Simulation summary

## gas-phase reaction Al(acnac)3 → Al(acnac)2 + acnac, acnac: 4-methylamino-3-penten-2-onato
a collision-limit estimate on ωB97M(2)//PBE0-D3(BJ) results
remark: not checked against measurements; the program warned about an electronic state
log10(k∞,max/s⁻¹) at 200 °C: -25.9
log10(k∞,max/s⁻¹) at 300 °C: -17.5
log10(k∞,max/s⁻¹) at 400 °C: -11.6

## the gas-phase reaction AlEt3(py) → AlEt3 + pyridine, py: pyridine
a collision-limit estimate on ωB97M(2)//PBE0-D3(BJ) results
remark: not checked against measurements
log10(k∞,max/s⁻¹) at 200 °C: 6.0
log10(k∞,max/s⁻¹) at 300 °C: 8.2
log10(k∞,max/s⁻¹) at 400 °C: 9.7

## gas-phase reaction InF2(OH) → InF(OH) + F
a collision-limit estimate on PBE0-D3(BJ) results
remark: not checked against measurements
log10(k∞,max/s⁻¹) at 200 °C: -29.3
log10(k∞,max/s⁻¹) at 300 °C: -21.2
log10(k∞,max/s⁻¹) at 400 °C: -15.6

## gas-phase reaction HfBr(OMe)3 → Hf(OMe)3 + Br
a collision-limit estimate on PBE0-D3(BJ) results
remark: not checked against measurements
log10(k∞,max/s⁻¹) at 200 °C: -30.4
log10(k∞,max/s⁻¹) at 300 °C: -21.8
log10(k∞,max/s⁻¹) at 400 °C: -15.7

## gas-phase reaction In(NMe2)2(OH) → In(NMe2)2 + OH
a collision-limit estimate on r²SCAN-D4//PBE0-D3(BJ) results
remark: not checked against measurements
log10(k∞,max/s⁻¹) at 200 °C: -18.3
log10(k∞,max/s⁻¹) at 300 °C: -12.1
log10(k∞,max/s⁻¹) at 400 °C: -7.6

## gas-phase reaction Sn(dmp)2 → Sn(dmp) + dmp, dmp: 3-dimethylaminopropyl
a collision-limit estimate on ωB97M-V//PBE0-D3(BJ) results
remark: not checked against measurements
log10(k∞,max/s⁻¹) at 200 °C: -8.0
log10(k∞,max/s⁻¹) at 300 °C: -2.8
log10(k∞,max/s⁻¹) at 400 °C: 0.8

## gas-phase reaction Zn(NH2)(NMe2) → Zn(NMe2) + NH2
a collision-limit estimate on CCSD(T)//PBE0-D3(BJ) results
remark: not checked against measurements
log10(k∞,max/s⁻¹) at 200 °C: -22.2
log10(k∞,max/s⁻¹) at 300 °C: -15.2
log10(k∞,max/s⁻¹) at 400 °C: -10.2

## gas-phase reaction SeH(OMe) → SeH + OMe
a collision-limit estimate on ωB97M(2)//PBE0-D3(BJ) results
remark: not checked against measurements
log10(k∞,max/s⁻¹) at 200 °C: -6.8
log10(k∞,max/s⁻¹) at 300 °C: -2.7
log10(k∞,max/s⁻¹) at 400 °C: 0.2

## the gas-phase reaction YCp2(NMe2) → YCp2 + NMe2
a collision-limit estimate on CCSD(T)//PBE0-D3(BJ) results
remark: not checked against measurements; the program warned about an electronic state
log10(k∞,max/s⁻¹) at 200 °C: -19.7
log10(k∞,max/s⁻¹) at 300 °C: -12.7
log10(k∞,max/s⁻¹) at 400 °C: -7.8

## the gas-phase reaction As(OtBu)3 → As(OtBu)2 + OtBu
a collision-limit estimate on ωB97M-V//PBE0-D3(BJ) results
remark: not checked against measurements
log10(k∞,max/s⁻¹) at 200 °C: -14.9
log10(k∞,max/s⁻¹) at 300 °C: -8.7
log10(k∞,max/s⁻¹) at 400 °C: -4.3

## gas-phase reaction Ir(acac)(C4H6) → Ir(C4H6) + acac, C4H6: butadiene, acac: acetylacetonato
a collision-limit estimate on PBE0-D3(BJ) results
remark: not checked against measurements
log10(k∞,max/s⁻¹) at 200 °C: -33.0
log10(k∞,max/s⁻¹) at 300 °C: -23.5
log10(k∞,max/s⁻¹) at 400 °C: -16.9

## gas-phase reaction Sn(NMe2)4 → Sn(NMe2)3 + NMe2
a collision-limit estimate on PBE0-D3(BJ) results
remark: not checked against measurements
log10(k∞,max/s⁻¹) at 200 °C: -2.7
log10(k∞,max/s⁻¹) at 300 °C: 1.4
log10(k∞,max/s⁻¹) at 400 °C: 4.2

## gas-phase reaction ZnCl(OMe) → Zn(OMe) + Cl
a collision-limit estimate on PBE0-D3(BJ) results
remark: not checked against measurements
log10(k∞,max/s⁻¹) at 200 °C: -30.4
log10(k∞,max/s⁻¹) at 300 °C: -22.2
log10(k∞,max/s⁻¹) at 400 °C: -16.4

## gas-phase reaction Fe(CO)4(PMe3) → Fe(CO)4 + PMe3
a collision-limit estimate on r²SCAN-D4//PBE0-D3(BJ) results
remark: not checked against measurements; a ground state's spin is unsure
log10(k∞,max/s⁻¹) at 200 °C: -4.3
log10(k∞,max/s⁻¹) at 300 °C: 0.1
log10(k∞,max/s⁻¹) at 400 °C: 3.2

## gas-phase reaction MoF2(OH)3 → MoF(OH)3 + F
a collision-limit estimate on PBE0-D3(BJ) results
remark: not checked against measurements
log10(k∞,max/s⁻¹) at 200 °C: -29.6
log10(k∞,max/s⁻¹) at 300 °C: -21.4
log10(k∞,max/s⁻¹) at 400 °C: -15.7

## gas-phase reaction Zn(SiH3)Cl → ZnCl + SiH3
a collision-limit estimate on PBE0-D3(BJ) results
remark: not checked against measurements
log10(k∞,max/s⁻¹) at 200 °C: -14.0
log10(k∞,max/s⁻¹) at 300 °C: -8.5
log10(k∞,max/s⁻¹) at 400 °C: -4.6